Computed values

Q: What does r2SCAN+rVV10 give for the antifluorite Ir2P (1 1 1) surface (16.1 Å slab) (remark: doubtful: it includes the strain energy of another functional's geometry)?
A: The surface energy per unit area is 2.38 J m-2.

Task: estimate the PBE result for the (110) surface of Ti2CN (P4/mmm) (4.2 Å film).
Answer: surface energy per unit area 1.60 J m-2

Q: What does PBE give for the TaVO5 (1 0 0) surface (Pmn21, no. 31) (5.6 Å slab)?
A: The surface energy per unit area is 0.48 J m-2.

Task: estimate the PBE result for the YScInN3 (0 1 0) surface (Imm2, no. 44) (9.5 Å slab).
Answer: surface energy per unit area 0.87 J m-2

Q: What does PBEsol give for the (1 1 0) surface of beta-brass (CuZn) (10.3 Å slab)?
A: The surface energy per unit area is 1.41 J m-2.

Q: What does PBEsol give for the Ni3Sn-type Mg0.75Cd0.25 (0001) surface (7.6 Å slab) (remark: doubtful: it includes the strain energy of another functional's geometry)?
A: The surface energy per unit area is 0.65 J m-2.

Task: estimate the PBE result for the KSbSe2 (0 0 1) surface (P2/c, no. 13) (18.8 Å slab).
Answer: surface energy per unit area 0.12 J m-2

Q: What does RPBE give for the PtNiSi2 (1 0 0) surface (Pmn21, no. 31) (7.0 Å slab) (remark: doubtful: it includes the strain energy of another functional's geometry)?
A: The surface energy per unit area is 1.41 J m-2.

Task: estimate the PBE result for the BaS (11-20) surface (P63/mmc, no. 194) (8.7 Å slab) (remark: doubtful: it includes the strain energy of another functional's geometry).
Answer: surface energy per unit area 0.56 J m-2

Q: What does PET-OMAD-S (machine-learned potential) give for the MnP-type ZrTe (0 0 1) surface (7.0 Å slab)?
A: The surface energy per unit area is 0.79 J m-2.

Task: estimate the PET-MAD-S 1.6+D3(BJ) (machine-learned potential) result for the (110) surface of chalcopyrite AgGaS2 (I-42d) (4.1 Å film).
Answer: surface energy per unit area 0.54 J m-2

Q: What does PBE give for the dhcp Al (0001) surface (P63/mmc, no. 194) (11.6 Å slab) (remark: doubtful: it includes the strain energy of another functional's geometry)?
A: The surface energy per unit area is 0.81 J m-2.
In the lab, Al (Fm-3m) shows a mean surface energy of 0.98 J/m².

Q: What does LDA give for the Ga3Al2AsSb4 (1 0 0) surface (Imm2, no. 44) (6.4 Å slab) (remark: doubtful: it includes the strain energy of another functional's geometry)?
A: The surface energy per unit area is 0.74 J m-2.

Q: What does LDA give for the (110) surface of beta1-NiZn (P4/mmm) (7.5 Å film) (remark: doubtful: it includes the strain energy of another functional's geometry)?
A: The surface energy per unit area is 2.66 J m-2.

Task: estimate the PBE result for the (001) surface of MgC2 (I4/mmm) (5.6 Å film).
Answer: surface energy per unit area 1.01 J m-2

Task: estimate the PBEsol result for the ordered Cd0.8Zn0.2Te (1 0 0) surface (Imm2, no. 44) (4.6 Å slab) (remark: doubtful: it includes the strain energy of another functional's geometry).
Answer: surface energy per unit area 0.28 J m-2

Task: estimate the PBEsol result for the (010) surface of RbYCdAs2 (Cmc21) (7.5 Å film).
Answer: surface energy per unit area 0.90 J m-2

Q: What does LDA give for the gamma′-Cu3Al (1 0 0) surface (8.5 Å slab) (remark: doubtful: it includes the strain energy of another functional's geometry)?
A: The surface energy per unit area is 1.72 J m-2.

Q: What does LDA give for the hexagonal Y2O3 (11-20) surface (P-3m1, no. 164) (9.2 Å slab) (remark: doubtful: it includes the strain energy of another functional's geometry)?
A: The surface energy per unit area is 1.80 J m-2.
In experiments on Y2O3 (cubic, Ia-3), the mean surface energy is 1.66 J/m² (surface enthalpy).

Q: What does PBE give for the ordered Cd0.25Zn0.75O (0 1 0) surface (Cm, no. 8) (6.6 Å slab) (remark: doubtful: it includes the strain energy of another functional's geometry)?
A: The surface energy per unit area is 0.94 J m-2.

Task: estimate the PBE result for the TaRuN (1 0 0) surface (P4/nmm, no. 129) (7.6 Å slab).
Answer: surface energy per unit area 2.49 J m-2

Task: estimate the RPBE+D3 result for the MgCdSSe (11-20) surface (P3m1, no. 156) (6.2 Å slab) (remark: doubtful: it includes the strain energy of another functional's geometry).
Answer: surface energy per unit area 0.57 J m-2

Task: estimate the r2SCAN+rVV10 result for the Ga2Al2PAs3 (11-20) surface (R3m, no. 160) (7.9 Å slab) (remark: doubtful: it includes the strain energy of another functional's geometry).
Answer: surface energy per unit area 0.94 J m-2

Q: What does LDA give for the γ-MoNi3 (1 0 0) surface (8.3 Å slab)?
A: The surface energy per unit area is 2.77 J m-2.